Calculations on cubic TiNbBr6 in Fm-3m (under an applied pressure of 1 GPa) with DFT-PBEsol yield a magnetic moment per atom of 0.03 Bohr magnetons per atom.